DFT results

Formula & Space group & Case & Theory & Remark & Result \\
\hline
hydroxylated α-cristobalite SiO$_2$(101) (single silanols, 4.9 OH/nm²) & - & O atom (bonded to C and Nb; one of 5 alike) of intact adsorbed Nb(OEt)5, 0.61 nm⁻² coverage & r2SCAN ΔSCF on r2SCAN+rVV10 geometries & its lab check passed, but had no case like this & O 1s XPS binding energy referred to the vacuum level of the surface before adsorption and calibrated to a single measured peak 536.27 eV; ΔE$_B$(O 1s) relative to the substrate line -1.71 eV; initial-state part of BE(O 1s) − BE(substrate O 1s) -0.75 eV; O 1s XPS shift due to final-state effects, measured from the substrate's own peak -0.96 eV \\
strained Si$_{0.75}$Ge$_{0.25}$(001)-(2×1):H, lattice-matched in plane to Si (−1.0%), with the reaction site excluded from the H coverage & - & reaction Si2H6(g) → SiH3* + SiH3* (dissociative adsorption) at the two atoms of one dimer (bare Si and bare Si), surface supercell of 2.36 nm² & HSE06-D3(BJ)//r2SCAN+rVV10 & r2SCAN+rVV10 missed its lab check on barriers; one random arrangement of the alloy & surface reaction barrier from the adsorbed reactant, E$_{act}$ 0.61 eV; TS energy vs. separated reactants -0.03 eV; activation energy for the back reaction 2.82 eV; max(E$_j$ − E$_i$) over all states i and later states j of the reaction path 0.61 eV \\
amorphous TiO$_2$ surface bearing 4.1 OH groups per nm² & - & HfCl4 adsorbed on a full inhibitor layer of acetic acid (bound by AcOH + OH* → C2H3O2* + H2O; 4.1 per nm²), less one molecule per cell,, supercell area of 1.46 nm² & transition-state theory on rev-vdW-DF2//r2SCAN+rVV10 & not checked against measurements; one patch of a glass that a learned potential made; with estimated vibrations & Arrhenius parameter E$_a$ of molecular desorption at 250 °C 1.02 eV; log10[k$_{des}$,mol (s⁻¹)] at 150 °C 5.3; log10[k$_{des}$,mol (s⁻¹)] at 250 °C 7.6; log10[k$_{des}$,mol (s⁻¹)] at 350 °C 9.1 \\
ReO$_3$F⁺ → ReO$_2$F⁺ + O (gas phase) & - & - & ωB97M-V//ωB97X-D3(BJ) & not checked against measurements & reaction energy for dissociation at 0 K 3.70 eV \\
Ir_3/F-TiN(111) (full F layer on the next N sites) & - & energetically lowest form found, including reactive binding to the surface & GGA-PBEsol & the same calculation in r2SCAN+rVV10 missed its lab check; it reacts with the surface, and a lower structure may well be missing; an idealized termination & E$_b$/n relative to isolated adatoms (positive = attractive) 0.49 eV; energy per atom relative to the bulk metal 2.47 eV; cohesive energy per atom of the adsorbed cluster, including its bonding to the surface, vs. free atoms (positive = bound) 5.91 eV \\
aluminum nitride & P6$_3$mc, #186 & (10-10) cleavage with In replacing Al atoms at the fracture plane, wurtzite-type, In sheet concentration 1.62 nm⁻², i.e. 1 per 4 (1×1) cells of the plane, no net charge, original interplanar gap of 1.79 Å at the cut, each half ending in Al and N, In at the surface following cleavage and relaxation & r²SCAN & may depend on the slab's thickness; may be a surface state & ionization potential (IP) of the highest occupied state for the In-decorated surface 5.56 eV \\
monoclinic zirconia & P2$_1$/c, #14 & tellurium substitutional on oxygen, O site with Zr coordination number 4 and average bond distance 2.21 Å, supercell moment 0 μB for charge +4, 1 μB for charge +3 & HISS & it has rearranged away from the named sites; one charge is never the lowest (negative U); an unsure charge correction; such values missed their lab check & Franck–Condon energy E$_{FC}$ in final charge state +4, from the ground-state geometry of initial charge state +3 1.68 eV; S (q = +4, from the q = +3 geometry) 45; effective phonon frequency ħΩ for charge state +4 in the +4/+3 configuration coordinate diagram 34 meV; Franck–Condon energy E$_{FC}$ in final charge state +3, from the ground-state geometry of initial charge state +4 1.42 eV; S (q = +3, from the q = +4 geometry) 46; effective phonon frequency ħΩ for charge state +3 in the +4/+3 configuration coordinate diagram 27 meV \\
gas-phase dissociative electron attachment e⁻ + SiBr(OMe) → SiBr⁻ + OCH3 & - & - & B2GP-PLYP-D3(BJ)//ωB97X-D3(BJ) & not checked against measurements & thermochemical threshold at 0 K 3.46 eV \\
surface-bound N$_2$ on (10-11)-oriented hexagonal MoSi$_2$ with silicon termination & - & - & rev-vdW-DF2 & the surface itself rearranges & change in zero-point energy upon adsorption 0.06 eV; Bader charge on the adsorbate (net) -0.72 e; adsorption-induced work function change at a coverage of one adsorbate per 1.07 nm² -0.14 eV; highest harmonic wavenumber of the adsorbate 1777 cm⁻¹ \\
cyclo[CH$_2$CH$_2$CH$_2$CH$_2$CH$_2$CH$_2$]* → cyclo[CH$_2$CH$_2$CH$_2$CH$_2$CH$_2$CH]* + H* on C54-type TiSi$_2$(111) with Si termination & - & - & RPBE//rev-vdW-DF2 & not checked against measurements & reaction energy at infinite separation of the adsorbed species 0.40 eV \\
Si(001)-(2×1):H with rebonded SB steps & - & reaction H* + H* → H2(g) (recombinative desorption) at two neighbouring rebonded atoms at a step's foot (Si-H and Si-H), surface supercell of 4.73 nm² & transition-state theory on RPBE//r2SCAN+rVV10 & r2SCAN+rVV10 missed its lab check on barriers & log10 of the rate constant in s⁻¹ at 400 °C -1.6; log10 of the rate constant in s⁻¹ at 600 °C 2.0; log10 of the rate constant in s⁻¹ at 800 °C 4.3; log10 of the rate constant in s⁻¹ at 1000 °C 5.9 \\
copper & Fm-3m, #225 & suspended (111)-oriented film, 0.62 nm in thickness,, 3-layer slab & RPBE on rescaled r2SCAN geometries & - & density of states at the Fermi level 0.355 states/(eV atom) \\
amorphous InGaZnO$_4$ cooled from the melt at 270 K/ps & - & Zn atom (bonded to 3 O; 2.72 Å from the defect) at interstitial H (charge +1; as a hydroxyl; nearest metals Ga at 2.3 Å, Zn at 2.5 Å, Zn at 2.7 Å, In at 2.8 Å and In at 3.5 Å) & HSE06 on r2SCAN geometries & such values missed their lab check; a learned potential made the glass; includes a lasting rearrangement of the glass & electric quadrupole interaction constant C_Q(⁶⁷Zn) 49.5 MHz \\
gas-phase proton-transfer reaction NbI$_5$ + N$_2$H$_4$ → Nb(NH$_2$NH)I$_4$ + HI & - & - & ωB97M-V//ωB97X-D3(BJ) & this method missed its lab check on transition metals' reaction enthalpies & enthalpy of reaction at 298 K -67.7 kJ/mol; molar Gibbs energy change on reaction at 100 °C and a pressure of 1 bar -59.3 kJ/mol; molar Gibbs energy change on reaction at 200 °C and a pressure of 1 bar -57.9 kJ/mol; molar Gibbs energy change on reaction at 300 °C and a pressure of 1 bar -56.8 kJ/mol; molar Gibbs energy change on reaction at 400 °C and a pressure of 1 bar -56.0 kJ/mol \\
bare CoSi2(111), ending in a Si-Co-Si trilayer & - & N atom (bonded to O and Co, and to Si and Co of the surface) of intact adsorbed Co(CO)3(NO), coverage 0.91 per nm² & r2SCAN ΔSCF on r2SCAN+rVV10 geometries & not checked against measurements; at best metastable, as a reacted form is lower & N 1s BE shift (adsorbate-free surface WF added, ref. N bound to O and Co in Co(CO)$_3$(NO) gas) -4.66 eV; initial-state part of the N 1s shift (relative to N bonded to O and Co in gaseous Co(CO)3(NO), after adding the adsorbate-free surface's work function) -1.65 eV; final-state (screening) part of the N 1s shift (relative to N bonded to O and Co in gaseous Co(CO)3(NO), after adding the adsorbate-free surface's work function) -3.01 eV \\
Mo(110) (clean surface) & - & O atom (in Cl3MoO; bonded to Mo) of the adsorbed product of the step MoOCl4 → MoOCl3* + Cl*, 0.89 nm⁻² coverage & r2SCAN+rVV10 & the product may have lower forms & O–Mo bond length 1.69 Å; z coordinate relative to the highest non-hydrogen atom of the slab without adsorbate 3.4 Å \\
ruthenium & P6$_3$/mmc, #194 & suspended (10-10)-oriented film, 0.7 nm in thickness,, 6-atomic-layer film, two Ru-terminated surfaces, each with a first interlayer distance of 0.78 Å as cleaved, 8.7 O adatoms per nm² in an ordered array on the upper one & r²SCAN & magnetic here, unlike the bulk, perhaps spuriously; functionals differ widely on its moments & highest atom-resolved magnetic moment 0.54 Bohr magnetons; lowest signed atom-resolved magnetic moment (positive along the largest moment) -0.02 Bohr magnetons; summed site magnetic moments Σm_i per 7-atom cell 0.79 Bohr magnetons \\
amorphous Si3N4 with 4.3 NH2 and 4.3 NH per nm² & - & reaction Ru(dmbd)(CO)3 → RuC9H10O3(NH2)* (in which the surface's Si-N bond parts, with what it took from the surface in brackets; Ru(dmbd)(CO)3 = tricarbonyl(2,3-dimethylbutadiene)ruthenium) at a full inhibitor layer of butanal (bound by butanal → C4H8O*; 0.9 per nm²), 1.16 nm² cell, gas at 10 Pa & transition-state theory on HSE06-D3(BJ)//r2SCAN+rVV10 & not checked against measurements; its edge-sharing tetrahedra may be unusually reactive; one patch of a glass that a learned potential made; the product can fall back, so it assumes a further step that takes 1 s; the slab has a lower form; with estimated vibrations & log10(net TOF / s⁻¹) at 150 °C, without competing reactions -16.4; log10(net TOF / s⁻¹) at 250 °C, without competing reactions -16.4; log10(net TOF / s⁻¹) at 350 °C, without competing reactions -16.3 \\
gas-phase reaction ZrEt(OMe)3 → Zr(OMe)3 + Et & - & - & PBE0-D3(BJ) & not checked against measurements & BDE_298 263.6 kJ/mol; entropy of reaction at 298 K and 1 bar 189 J/(mol K) \\
wurtzite Al$_{0.67}$Sc$_{0.33}$N(0001) thin-film capacitor with its top and bottom Mo(110) electrodes shorted together & - & 10 cation planes thick, ordered alloy with zigzag chains of the rarer cation, bcc Mo strained to fit the film, abrupt single-domain model, planes counted from the interface that the polarization points away from & r2SCAN+rVV10 & not checked against measurements & g(E$_F$) for cation layer 7 0.00026 per eV per cation; g(E$_F$) for cation layer 8 0.0013 per eV per cation; g(E$_F$) for cation layer 9 0.012 per eV per cation; g(E$_F$) for cation layer 10 0.055 per eV per cation \\
bare W(110) slab & - & reaction Hf(NMe2)4 → C8H23HfN4* + H* (by C-H scission; Hf(NMe2)4 = tetrakis(dimethylamido)hafnium) at a full inhibitor layer of hexafluoroacetylacetone (enol) (bound by Hhfac → C5HO2F6* + ½ H2; 2.0 per nm²), less one molecule per cell,, supercell area of 1.48 nm² & rev-vdW-DF2//r2SCAN+rVV10 & not checked against measurements & apparent activation energy relative to the separated reactants -0.62 eV; E$_{TS}$ − E$_{IS}$, with the adsorbed state as initial state (IS) 0.55 eV; transition-state destabilization by the inhibitor (positive if raised), inhibited minus uninhibited surface at their respective best sites 2.42 eV; reaction energy to the adsorbed products, relative to the separated reactants -2.28 eV \\
the aqueous cleavage of the Si-N bond of Si(NH2)F2-NHSiH3 (a cluster model of silicon nitride) by water & - & 3 further explicit waters, in pure water, associative path & PBE0-D3(BJ)/SMD//B3LYP-D4 & this method missed its lab check & reactant-complex free energy at 25 °C, referenced to the free reactants 17.5 kJ/mol; G$_{rel}$ of the 1st TS (forming Si–O bond, 25 °C, zero at separated reactants) 36.1 kJ/mol; free energy of intermediate 1 (adduct) at 25 °C with respect to the separated reactants 21.8 kJ/mol; Gibbs free energy change from the isolated reactants to the second transition state (hydrogen transfer) at 25 °C 34.2 kJ/mol; Gibbs free energy change from the separated reactants to the second intermediate, an adduct, at 25 °C 30.3 kJ/mol; ΔG(INT3, adduct) vs. separated reactants at 25 °C -33.3 kJ/mol \\
gaseous TiF4(NCMe) & - & name: (acetonitrile)tetrafluorotitanium & ωB97M-V without VV10//ωB97X-D3(BJ) & not checked against measurements & isotropic static electronic polarizability 9.48 Å3 \\
boron nitride & F-43m, #216 & yttrium substitutional on boron, uncharged defects, concentration 1×10^20 cm^-3 & PBEsol (partly with r2SCAN force constants) + T-matrix and Boltzmann transport & the same calculation in r2SCAN missed its lab check; from a small supercell, whose images affect the defect strongly & average phonon-defect scattering rate at 3 THz 9.4 ns⁻¹; average phonon-defect scattering rate at 4 THz 400 ns⁻¹; average phonon-defect scattering rate at 6 THz 100 ns⁻¹; average phonon-defect scattering rate at 8 THz 68 ns⁻¹; average phonon-defect scattering rate at 12 THz 110 ns⁻¹; average phonon-defect scattering rate at 16 THz 130 ns⁻¹ \\